| Crystal | Case | Functional | Mean nearest-neighbour distance [Å] | Film thickness t from the outermost nuclear positions [Å] | Minimum interatomic distance [Å] |
|---|---|---|---|---|---|
| α-cristobalite silica | (100) surface plane, 5.0 Å film | DFT-PBEsol | 1.630 | 2.119 | 1.616 |